DFT results

Crystal	Case	Theory	Remark	Relaxed depth of the Cl that stays (below the host's highest atom, negative above it) [Å]	Number of the slab's bonds left broken (between the atoms that remain, after relaxing)
Cu(111) without adsorbates	one impact of a neutral 5 eV Cl atom, incident along the normal, aimed at a point 0.1 Å from the highest Cu atom, on a line that passes 0.10 Å from Cu at the top and 1.36 Å from Cu 2.1 Å below the top, slab at 0 K	r2SCAN molecular dynamics	not checked against measurements; one trajectory, not a mean	-1.9	0.00